Calculated properties

WGeSi in #189, fixed RuGeSi cell by optB88-vdW (remark: doubtful) → density of states within about 0.2 eV of the Fermi level 0.588 states/eV per atom
Mo3Al in #71 by r2SCAN+SOC → density of states within about 0.2 eV of the Fermi level 0.706 states/eV per atom, mean Fermi velocity 3.862 10⁵ m/s
LaPd4Au in #65, fixed LaPd4Cu cell by LDA → density of states within about 0.2 eV of the Fermi level 0.588 states/eV per atom
CdCo3O4 in #166 by WC (remark: not the ground state) → density of states within about 0.2 eV of the Fermi level 1.186 states/eV per atom, spin polarisation near the Fermi level -82.38 %, largest spin moment on one atom 2.550 μB